Calculated properties

We ran DFT (r2SCAN) on an O atom (bonded to 2 In and 1 Zn; to 2 In, 1 Ga and 1 Zn without the defect; 3.93 Å from the defect) at an O vacancy (charge +2; the missing O was bonded to 1 In, 1 Ga and 2 Zn; nearest metals Zn at 1.8 Å, Zn at 1.8 Å, Ga at 2.7 Å, In at 3.0 Å and Zn at 3.0 Å) in non-crystalline InGaZnO$_{4}$ formed by cooling at 3 kelvin per picosecond (remark: not checked against measurements; a learned potential made the glass; includes a lasting rearrangement of the glass; without the cell's charged background, about 0.2 eV higher per unit of positive charge; with the core hole its sign may differ) and found that its initial-state O 1s binding energy relative to the average for oxygen in the defect-free film is -0.16 eV and its change in the atom's initial-state O 1s binding energy on introducing the defect is -0.52 eV.